First-principles data

With r2SCAN+rVV10, we obtain for a BaW$_3$N$_6$(11$\bar{2}$4) slab (space group P6$_3$/mcm) a surface energy of 0.72 J/m2.
With r²SCAN, we obtain for CsTi$_4$Ru$_4$Os$_6$Al$_4$As$_2$ (space group I4/mmm) a G of 61 GPa and an E-modulus of 153 GPa.
With r²SCAN, we obtain for a K$_3$La(O$_2$)$_3$(111) slab (space group P2$_1$3) (remark: may be polar) a surface energy of 0.54 J/m2.
With r²SCAN, we obtain for Ti$_4$C$_3$N (space group I4/mmm) a density ρ of 5.04 g cm⁻³, an E$_{hull}$ (compound itself excluded from the hull) of -3 meV per atom, a cohesive energy of 7.05 eV per atom and a DOS at the Fermi level of 0.22 per eV per atom.
With r²SCAN, we obtain for WMoCo2B2 (space group Pmn21) a density ρ of 11.52 g cm⁻³, an E$_{hull}$ (compound itself excluded from the hull) of 1 meV per atom, a cohesive energy of 6.28 eV per atom and a DOS at the Fermi level of 0.23 per eV per atom.
Calculations on Mo$_{17}$FeSi$_{36}$ (space group P4/mmm) with r²SCAN yield a computed E$_{gap}$ of 0.00 eV.
With r²SCAN, we obtain for a RbHf$_2$B$_6$(100) slab (space group Pbcm) a surface energy of 0.11 J/m2.
With r²SCAN, we obtain for a PrPtSb(0001) slab (space group P$\bar{6}$m2) a WF of 1.86 eV.
With r2SCAN+U, we obtain for Zn$_2$V$_3$O$_8$ (space group R$\bar{3}$m) a G of 56 GPa and an E-modulus of 150 GPa.
Calculations on half-Heusler SmPtSb with r²SCAN (remark: 4f levels left out) yield a computed E$_{gap}$ of 0.53 eV.
Calculations on a Fe$_3$Sn$_4$(112) slab (space group C2/m) with r²SCAN yield a surface energy of 1.00 J/m2.
Calculations on PaO(BO$_3$) (space group P$\bar{1}$) with r2SCAN+rVV10 yield an atomic volume of 14.9 Å3/atom.
With r²SCAN, we obtain for a SrRhGe$_3$(111) slab (space group Cmmm) a WF of 3.70 eV.
With r²SCAN, we obtain for a Ba$_3$Pd$_2$(0001) slab (space group R$\bar{3}$) a surface energy of 0.43 J/m2.
Calculations on CaNi$_4$O$_8$ (space group R$\bar{3}$m) with r2SCAN+U yield a density ρ of 4.32 g cm⁻³ and an E$_{hull}$ (compound itself excluded from the hull) of 24 meV per atom.
With HSE06, we obtain for BiScO4 (space group P-1) a computed E$_{gap}$ of 2.44 eV.